{"compound": "Ga3Al3N5P", "space_group": "Cm", "system": "C atom occupying a N lattice site (CN) (site 1 of 5), site fraction 1/15", "method": "PBEsol", "substitution energy [eV]": 1.94}
{"compound": "MgZnO2", "space_group": "P3m1", "system": "Sn substituting for Zn, 1 in 9", "method": "LDA", "remark": "doubtful: it includes the strain energy of another functional's geometry", "substitution energy [eV]": 1.77}
{"compound": "V4PS8", "space_group": "F-43m", "system": "Cr atom occupying a vanadium lattice site (Cr_{V}), site fraction 1/8", "method": "r2SCAN", "remark": "doubtful: it includes the strain energy of another functional's geometry", "substitution energy [eV]": 0.75}
{"compound": "Rh7Ga", "space_group": "Fm-3m", "system": "Sn atom occupying a Ga lattice site (SnGa), site fraction 1/4", "method": "SOGGA11", "substitution energy [eV]": 0.11}